C17H10AgF5N4O2 (space group #2) was studied in r2SCAN+rVV10 shifted to the HSE06 gap, where its refractive index (589 nm, 37° from c) equals 1.57, its refractive index n at 39° from [010] (λ = 589 nm) equals 1.97 and its principal refractive index at 589 nm (36° from a) equals 2.08.
alpha-Rb2Te (space group Pnma) was studied in r2SCAN+rVV10, where its heat of formation equals -1.20 eV per atom.
Pt2PdSr (space group #166) was studied in r2SCAN meta-GGA, where its average interband ε₂ between 800 and 2500 nm equals 37.
Within r2SCAN meta-GGA, Au3AgLa2Si4 (space group #115) is found to have a worst-axis ρ_0λ of 37.2 ×10⁻¹⁶ Ω m².
Ca2Ge3 (space group #63) was studied in r2SCAN meta-GGA, where its CIELAB lightness L* equals 71, its color coordinate a* equals 1, its color parameter b* equals 2 and its chroma (C*_ab) equals 2.
AgCeCsS3 (space group #63) was studied in r2SCAN+rVV10, where its mean atomic volume equals 27.4 Å³/atom.
Within r2SCAN+rVV10, Rb2TeBr4F2 (space group #12) is found to have an average QTAIM atomic volume of Rb of 28.3 Å³, an average QTAIM atomic volume of Te of 17.3 Å³, an average QTAIM atomic volume of Br of 37.4 Å³ and an average QTAIM atomic volume of F of 18.4 Å³.
LaCuZn (space group P-6m2) was studied in r2SCAN meta-GGA, where its real permittivity ε′ at 633 nm equals -12 and its dielectric loss factor ε″ at 633 nm wavelength equals 10.
Zn3Mg2Sc (space group #123) was studied in r2SCAN meta-GGA, where its shortest Mg–Zn bond length equals 2.82 Å and its shortest Sc–Zn bond length equals 2.88 Å.
Within r2SCAN+U, Na3FeB4O9 (space group P21/m) is found to have a Bader partial charge averaged over Na sites of 0.89 e, a Bader partial charge averaged over Fe sites of 1.86 e, a Bader partial charge averaged over B sites of 2.42 e and a Bader partial charge averaged over O sites of -1.58 e.
The 99Ru Mössbauer effect in RuMg2Ag3O6 (space group #12) was studied in r2SCAN meta-GGA, where its Ru IS vs. Ru metal equals 0.04 mm/s, its Ru quadrupole interaction eQV_zz equals 0.23 mm/s, its zz component of the Ru electric-field-gradient tensor in its principal axis system equals 3.03 ×10²¹ V/m² and its η of the EFG at Ru equals 0.65.
Zn2PbCaF8 (space group #82) was studied in r2SCAN shifted to the HSE06 gap + spin-orbit coupling, where its lowest photon energy with direct absorption coefficient α_dir ≥ 1 μm⁻¹ equals 6.22 eV, its calculated absorption onset energy minus bandgap equals 0.01 eV, its lowest photon energy with direct absorption coefficient α_dir ≥ 10 μm⁻¹ equals 6.24 eV, its absorption coefficient at 589 nm from direct transitions equals 0.00 per μm and its photovoltaic efficiency limit of a 0.5 μm film from direct optical transitions equals 0.0 %.